Simulation summary

According to r2SCAN meta-GGA, an O atom (bonded to 3 Ga; 2.95 Å from the defect) at an O vacancy with one H 2.6 Å away (charge -1; as H on metal; the missing O was bonded to 1 In and 2 Ga; the metals nearest to the vacant site are Ga at 1.4 Å, In at 1.9 Å, Ga at 2.1 Å, Zn at 3.1 Å and Ga at 3.4 Å) in amorphous InGaZnO_x (In/Ga/Zn molar ratio 1/4/1) (remark: not checked against measurements; a learned potential made the glass; metals trap two of the electrons, and in HSE06 such forms are almost never as stable as charge +1; without the cell's charged background, about 0.2 eV higher per unit of positive charge; with the core hole its sign may differ) has an initial-state ΔBE(O 1s) vs. the O mean in the defect-free film of -0.06 eV and a ΔEB(O 1s, initial state) with respect to the same site in the defect-free cell of -0.03 eV.

According to r2SCAN meta-GGA, an O atom (bonded to 1 In, 2 Ga and 1 Zn; to 1 In and 2 Ga without the defect; 2.62 Å from the defect) at interstitial H (charge -1; as H on metal; nearest metals Ga at 1.7 Å, Zn at 1.8 Å, Ga at 2.7 Å, Ga at 3.1 Å and In at 3.2 Å) in amorphous In-Ga-Zn oxide (In:Ga:Zn = 2:3:1) (remark: not checked against measurements; a learned potential made the glass; usually not the lowest form at this charge; without the cell's charged background, about 0.2 eV higher per unit of positive charge; with the core hole its sign may differ) has an initial-state ΔBE(O 1s) vs. the O mean in the defect-free film of 0.13 eV and a ΔEB(O 1s, initial state) with respect to the same site in the defect-free cell of 0.13 eV.

According to r2SCAN meta-GGA, an O atom (bonded to 2 In and 1 Ga; 2.70 Å from the defect) at interstitial H (charge -1; as H on metal; nearest metals Ga at 1.6 Å, In at 2.3 Å, In at 2.9 Å, In at 3.5 Å and In at 3.6 Å) in amorphous In-Ga-O with In:Ga = 2:1 (remark: not checked against measurements; a learned potential made the glass; usually not the lowest form at this charge; includes a lasting rearrangement of the glass; without the cell's charged background, about 0.2 eV higher per unit of positive charge; with the core hole its sign may differ) has an initial-state ΔBE(O 1s) vs. the O mean in the defect-free film of -0.04 eV and a ΔEB(O 1s, initial state) with respect to the same site in the defect-free cell of -0.06 eV.

At the r2SCAN meta-GGA level, an O atom (bonded to 1 In and 3 Zn; 3.72 Å from the defect) at an O vacancy (charge +2; the missing O was bonded to 4 Zn; nearest metals Zn at 1.9 Å, Zn at 2.0 Å, Zn at 2.1 Å, Zn at 2.9 Å and Zn at 3.3 Å) in amorphous In-Zn-O with In:Zn = 1:5 (remark: not checked against measurements; a learned potential made the glass; without the cell's charged background, about 0.2 eV higher per unit of positive charge; with the core hole its sign may differ) shows an initial-state ΔBE(O 1s) vs. the O mean in the defect-free film of -0.20 eV and a ΔEB(O 1s, initial state) with respect to the same site in the defect-free cell of -0.22 eV.

At the r2SCAN meta-GGA level, an O atom (neighbours Ga at 1.85 Å (which has 4 O), Ga at 1.94 Å (4 O), Ga at 2.05 Å (5 O); H at 2.25 Å; 2.25 Å from the defect) at interstitial H (charge -1; as H on metal; nearest metals Zn at 1.6 Å, Ga at 1.8 Å, Ga at 2.7 Å, Ga at 2.8 Å and Ga at 2.8 Å) in amorphous Ga-Zn oxide (Ga:Zn = 5:1) (remark: not checked against measurements; a learned potential made the glass; usually not the lowest form at this charge; without the cell's charged background, about 0.2 eV higher per unit of positive charge; with the core hole its sign may differ) shows an initial-state ΔBE(O 1s) vs. the O mean in the defect-free film of -0.31 eV and a ΔEB(O 1s, initial state) with respect to the same site in the defect-free cell of -0.58 eV.

According to r2SCAN meta-GGA, an O atom (bonded to 1 In and 2 Ga; 2.31 Å from the defect) at an O vacancy (charge 0; the missing O was bonded to 2 In and 2 Ga; nearest metals Ga at 1.3 Å, In at 1.9 Å, In at 2.2 Å, Ga at 2.6 Å and Ga at 3.6 Å) in amorphous In-Ga-O with In:Ga = 1:1 (remark: not checked against measurements; a learned potential made the glass; with the core hole its sign may differ) has an initial-state ΔBE(O 1s) vs. the O mean in the defect-free film of 0.27 eV and a ΔEB(O 1s, initial state) with respect to the same site in the defect-free cell of 0.18 eV.

According to r2SCAN meta-GGA, an O atom (bonded to 2 Ga and 1 Zn; 3.15 Å from the defect) at interstitial H (charge -1; as a hydroxyl; nearest metals Zn at 2.3 Å, Zn at 2.7 Å, Zn at 2.7 Å, Ga at 2.8 Å and In at 2.8 Å) in amorphous InGaZnO_x (In/Ga/Zn molar ratio 1/1/4) (remark: not checked against measurements; a learned potential made the glass; metals trap two of the electrons, and in HSE06 such forms are almost never as stable as charge +1; includes a lasting rearrangement of the glass; without the cell's charged background, about 0.2 eV higher per unit of positive charge; with the core hole its sign may differ) has an initial-state ΔBE(O 1s) vs. the O mean in the defect-free film of 0.37 eV and a ΔEB(O 1s, initial state) with respect to the same site in the defect-free cell of 0.02 eV.

According to r2SCAN meta-GGA, an O atom (bonded to 2 In and 2 Zn; 2.67 Å from the defect) at an O vacancy (charge 0; the missing O was bonded to 2 In, 1 Ga and 1 Zn; nearest metals Zn at 1.5 Å, Ga at 1.6 Å, In at 2.7 Å, In at 2.7 Å and Zn at 3.2 Å) in amorphous InGaZnO_x (In/Ga/Zn molar ratio 2/1/2) (remark: not checked against measurements; a learned potential made the glass; with the core hole its sign may differ) has an initial-state ΔBE(O 1s) vs. the O mean in the defect-free film of -0.11 eV and a ΔEB(O 1s, initial state) with respect to the same site in the defect-free cell of 0.24 eV.

According to r2SCAN meta-GGA, an O atom (bonded to 3 Ga; 2.99 Å from the defect) at interstitial H (charge +1; as a hydroxyl; nearest metals Ga at 2.3 Å, Ga at 2.5 Å, In at 2.5 Å, Ga at 2.6 Å and Ga at 3.0 Å) in amorphous In-Ga oxide (In:Ga = 1:5) (remark: not checked against measurements; a learned potential made the glass; without the cell's charged background, about 0.2 eV higher per unit of positive charge; with the core hole its sign may differ) has an initial-state ΔBE(O 1s) vs. the O mean in the defect-free film of 0.06 eV and a ΔEB(O 1s, initial state) with respect to the same site in the defect-free cell of 0.06 eV.

At the r2SCAN meta-GGA level, an O atom (bonded to 1 In, 1 Ga and 2 Zn; 2.88 Å from the defect) at an O vacancy (charge +2; the missing O was bonded to 2 In and 2 Zn; nearest metals In at 2.3 Å, In at 2.6 Å, Zn at 2.7 Å, Zn at 3.0 Å and Zn at 3.1 Å) in amorphous InGaZnO_x (In/Ga/Zn molar ratio 2/1/3) (remark: not checked against measurements; a learned potential made the glass; without the cell's charged background, about 0.2 eV higher per unit of positive charge; with the core hole its sign may differ) shows an initial-state ΔBE(O 1s) vs. the O mean in the defect-free film of 1.00 eV and a ΔEB(O 1s, initial state) with respect to the same site in the defect-free cell of 0.23 eV.

At the r2SCAN meta-GGA level, an O atom (bonded to 2 Ga and 1 Zn; 2.72 Å from the defect) at an O vacancy with one H 2.1 Å away (charge +1; as H on metal; the missing O was bonded to 3 Ga; the metals nearest to the vacant site are Ga at 1.9 Å, Ga at 2.2 Å, Ga at 2.4 Å, Zn at 2.6 Å and Zn at 2.7 Å) in amorphous Ga-Zn-O with Ga:Zn = 1:2 (remark: not checked against measurements; a learned potential made the glass; without the cell's charged background, about 0.2 eV higher per unit of positive charge; with the core hole its sign may differ) shows an initial-state ΔBE(O 1s) vs. the O mean in the defect-free film of -0.05 eV and a ΔEB(O 1s, initial state) with respect to the same site in the defect-free cell of -0.15 eV.

At the r2SCAN meta-GGA level, an O atom (of a hydroxyl; neighbours Zn at 2.05 Å (which has 5 O), In at 2.26 Å (6 O), In at 2.27 Å (6 O); H at 0.968 Å; 0.97 Å from the defect) at interstitial H (charge +1; as a hydroxyl; nearest metals Zn at 2.5 Å, In at 2.7 Å, In at 2.8 Å, In at 2.8 Å and In at 3.4 Å) in amorphous InGaZnO_x (In/Ga/Zn molar ratio 10/1/1) (remark: not checked against measurements; a learned potential made the glass; without the cell's charged background, about 0.2 eV higher per unit of positive charge; with the core hole its sign may differ) shows an initial-state ΔBE(O 1s) vs. the O mean in the defect-free film of 0.91 eV and a ΔEB(O 1s, initial state) with respect to the same site in the defect-free cell of 1.67 eV.

At the r2SCAN meta-GGA level, an O atom (neighbours Ga at 1.91 Å (which has 4 O), Zn at 1.96 Å (3 O), Zn at 2.07 Å (4 O), Zn at 2.14 Å (4 O); 3.06 Å from the defect) at an O vacancy with one H 2.2 Å away (charge -1; as H on metal; the missing O was bonded to 1 Ga and 3 Zn; the metals nearest to the vacant site are Ga at 1.5 Å, Zn at 1.7 Å, Zn at 1.8 Å, Zn at 2.0 Å and Ga at 3.3 Å) in amorphous Ga-Zn-O with Ga:Zn = 1:1 (remark: not checked against measurements; a learned potential made the glass; metals trap two of the electrons; without the cell's charged background, about 0.2 eV higher per unit of positive charge; with the core hole its sign may differ) shows an initial-state ΔBE(O 1s) vs. the O mean in the defect-free film of 0.56 eV and a ΔEB(O 1s, initial state) with respect to the same site in the defect-free cell of 0.48 eV.

According to r2SCAN meta-GGA, an O atom (bonded to 3 In and 1 Ga; 3.53 Å from the defect) at interstitial H (charge +1; as a hydroxyl; nearest metals Ga at 2.4 Å, In at 2.6 Å, Ga at 2.7 Å, Ga at 3.1 Å and Ga at 3.2 Å) in amorphous In-Ga-Zn oxide (In:Ga:Zn = 3:2:1) (remark: not checked against measurements; a learned potential made the glass; includes a lasting rearrangement of the glass; without the cell's charged background, about 0.2 eV higher per unit of positive charge; with the core hole its sign may differ) has an initial-state ΔBE(O 1s) vs. the O mean in the defect-free film of 0.36 eV and a ΔEB(O 1s, initial state) with respect to the same site in the defect-free cell of 0.13 eV.

According to r2SCAN meta-GGA, an O atom (neighbours Zn at 1.84 Å (which has 4 O), Zn at 1.84 Å (4 O), In at 2.11 Å (4 O); H at 2.26 Å; 2.26 Å from the defect) at an O vacancy with one H 4.1 Å away (charge -1; as H on metal; the missing O was bonded to 1 In and 3 Zn; the metals nearest to the vacant site are In at 1.4 Å, Zn at 1.8 Å, Zn at 2.1 Å, Zn at 2.7 Å and Zn at 3.3 Å) in amorphous In-Zn-O with In:Zn = 1:3 (remark: not checked against measurements; a learned potential made the glass; it may ionize in a larger cell; metals trap two of the electrons, and in HSE06 such forms are almost never as stable as charge +1; without the cell's charged background, about 0.2 eV higher per unit of positive charge; with the core hole its sign may differ) has an initial-state ΔBE(O 1s) vs. the O mean in the defect-free film of -1.11 eV and a ΔEB(O 1s, initial state) with respect to the same site in the defect-free cell of -1.66 eV.

According to r2SCAN meta-GGA, an O atom (bonded to 1 In and 3 Zn; to 1 Ga and 2 Zn without the defect; 2.66 Å from the defect) at an O vacancy holding two H (charge 0; as two H on metals; the missing O was bonded to 1 In and 3 Zn; nearest metals Zn at 1.8 Å, In at 1.9 Å, Zn at 2.0 Å, Zn at 3.2 Å and Zn at 3.2 Å) in InGaZnO4 in a low-density amorphous state at 4.75 g/cm³ (remark: not checked against measurements; a learned potential made the glass; includes a lasting rearrangement of the glass; with the core hole its sign may differ) has an initial-state ΔBE(O 1s) vs. the O mean in the defect-free film of 0.10 eV and a ΔEB(O 1s, initial state) with respect to the same site in the defect-free cell of 0.76 eV.